Calculated properties

With r²SCAN, we obtain for Ir at the Pb position in macedonite (lead titanium oxide) (1 of 8 replaced) (remark: doubtful) a lattice parameter c of 4.411 Å and a relative variation of the volume per atom of -0.287 %.
With r²SCAN, we obtain for the (110) surface of Pd5Ag (space group P4/mmm) (11.7 Å film) (remark: doubtful) a DOS within ~0.2 eV of EF of 1.524 states/eV per atom.
Calculations on the Cu2MgSiSe4 (100) surface (space group I-42m) (8.5 Å thick layer) with r²SCAN (remark: doubtful: the cells may differ in a second way, such as a distortion that only some of them made, so their differences needn't come from the stated change) yield a theoretical band-gap energy of 1.11 eV.
With PBEsol, we obtain for a neutral Ag-on-In antisite in Ca2AgIn (space group Fm-3m) (32-atom cell) a DOS within ~0.4 eV of EF of 0.624 states/eV per atom.